Simulation summary

Crystal & Space group & Method & Vibrational Helmholtz free energy at 50 K [meV atom⁻¹] & Vibrational Helmholtz free energy at 100 K [meV atom⁻¹] & Vibrational Helmholtz free energy at 200 K [meV atom⁻¹] & Vibrational Helmholtz free energy at 298 K [meV atom⁻¹] & Vibrational Helmholtz free energy at 600 K [meV atom⁻¹] & Vibrational Helmholtz free energy at 1000 K [meV atom⁻¹] \\
\hline
Sr$_{3}$B$_{2}$S$_{6}$ & C2/c, monoclinic & DFT (r2SCAN) & 50 & 47 & 31 & 6 & -111 & -322 \\
AlGeS & R-3m & r2SCAN+rVV10 & 45 & 42 & 29 & 6 & -105 & -310 \\
ilmenite TiSnO$_{3}$ & - & r2SCAN+rVV10 & 63 & 62 & 51 & 34 & -57 & -234 \\
WRu$_{3}$ & P$\bar{6}$m2, hexagonal & DFT (r2SCAN) & 31 & 28 & 11 & -18 & -147 & -379 \\